Pt3Se4Te2 [P3m1], 2D sheet, layer count 1 | PBE+D3(BJ) | mean nearest-neighbour distance 2.578 Å | vertical height h between the lowest and highest atoms 12.54 Å | cell parameter a 3.851 Å
GeSiO4 [Pmn21], (100) surface, 4.2 Å film | DFT-PBEsol | mean nearest-neighbour distance 1.688 Å | film thickness t from the outermost nuclear positions 4.829 Å | closest atom–atom distance 1.527 Å
PtNi3Al4 [Cmmm], (100) facet, 8.7-Å-thick slab | DFT-PBEsol | mean nearest-neighbour distance 2.462 Å | film thickness t from the outermost nuclear positions 8.360 Å | closest atom–atom distance 2.411 Å
NiCuSe2S2 [P2/m], (110) facet, 5.8-Å-thick slab | DFT-PBEsol | mean nearest-neighbour distance 2.261 Å | film thickness t from the outermost nuclear positions 4.183 Å | closest atom–atom distance 2.119 Å
hexagonal Na3Bi [P6_3/mmc], (0001) facet, 9.6-Å-thick slab | DFT (r2SCAN) | mean nearest-neighbour distance 3.137 Å | film thickness t from the outermost nuclear positions 7.711 Å | closest atom–atom distance 3.133 Å
GaN, (110)-oriented film, roughly 11 Å in thickness, outermost Ga sites occupied by B | DFT-PBEsol | mean nearest-neighbour distance 1.770 Å | vertical height h between the lowest and highest atoms 8.819 Å | distance from a substituent to the closest unsubstituted atom of the slab 1.471 Å
Ti3Ag [P6_3/mmc], (0001) facet, 7.2-Å-thick slab | DFT-PBEsol | mean nearest-neighbour distance 2.785 Å | film thickness t from the outermost nuclear positions 4.672 Å | closest atom–atom distance 2.765 Å
NbMoSe4 [Pmmn], 2D sheet, 2-layer slab | PBE+D3(BJ) | mean nearest-neighbour distance 2.547 Å | vertical height h between the lowest and highest atoms 9.709 Å | average spacing between adjacent layers 6.288 Å